According to r²SCAN, CuLu3Ru2 [P4/mmm, #123] has a plasma energy of 4.97 eV, an rms Fermi velocity ⟨v_F²⟩^(1/2) of 5.69 ×10⁵ m/s, an electrical resistivity times electron MFP of 12.2 ×10⁻¹⁶ Ω m², a plasma frequency along the direction where it is lowest of 4.40 eV, a largest principal value of ωp of 5.95 eV and a resistivity–mean free path product along the best axis of 9.30 ×10⁻¹⁶ Ω m².
At the r²SCAN level, Ge2Mn2Np [I4/mmm, #139] shows a ρ × λ (worst axis) of 58.9 ×10⁻¹⁶ Ω m².
At the HSE level, NiMn5(PO4)6 [R3] shows a calculated smallest valence-to-conduction band separation at the same k-point of 1.51 eV.
At the r²SCAN level, Al4Au4Ba3 [I-43m, #217] shows a volume-specific absorption cross-section σ_abs/V of a small sphere in H₂O (400–700 nm) of 23 μm²/μm³ and a volume-specific absorption cross-section σ_abs/V of a small sphere in H₂O (700–1350 nm) of 5.9 μm²/μm³.
At the HSE level, H12Ir2Mg3 [Cm, #8] shows a calculated band gap Eg of 4.41 eV.
At the r²SCAN level, B8Ca2O15 [P-1, #2] shows a width of the fully spin-polarized energy window below the VBM of 0.11 eV and an opposite-spin conduction band edge above the CBM of 3.16 eV.
At the r²SCAN level, Ag2CaGa3 [C2/m, #12] shows a Fermi-level density of states of 0.33 per eV per atom.
According to HSE, CuF3Rb [P4/mbm, #127] has a magnitude of the largest Cu magnetic moment within atomic spheres of 0.81 μ_B.
According to r²SCAN, Ag4O4S [I-42m, #121] has an optical dielectric constant (real part, 633 nm) of 3.2 and an absorptive part ε2 of the complex permittivity for 633 nm light of 0.09.
At the r²SCAN level, HfMoPtTi [F-43m, #216] shows an interband imaginary permittivity ε″ at 3 eV of 22 and an interband imaginary permittivity ε″ at 5 eV of 8.8.
At the r²SCAN level, Ag2IrLa8 [C2/m, #12] shows an average Bader volume of La of 29.4 Å^3, an average Bader volume of Ir of 36.2 Å^3 and an average Bader volume of Ag of 34.7 Å^3.
According to r²SCAN, FePd4V [P4/mmm, #123] has a net magnetization of 0.00 μB per atom.
According to r²SCAN, As4Cu2HfPd2Zr2 [Pm, #6] has a dNN(Cu–As) of 2.39 angstrom, a dNN(Pd–As) of 2.48 angstrom, a dNN(Zr–As) of 2.65 angstrom and a dNN(Hf–As) of 2.74 angstrom.
According to r²SCAN, Na2O6TiW [P4mm, #99] has a dNN(Ti–O) of 1.75 angstrom, a dNN(W–O) of 1.81 angstrom and a dNN(Na–O) of 2.55 angstrom.
At the r²SCAN level, Ag2La8Pd [C2/m, #12] shows a bulk elastic modulus of 38 GPa.
At the r²SCAN level, Ca2Pd9Y [P4/mmm, #123] shows a smallest palladium–palladium separation d_min of 2.88 angstrom, a dNN(Y–Pd) of 2.88 angstrom and a dNN(Ca–Pd) of 2.89 angstrom.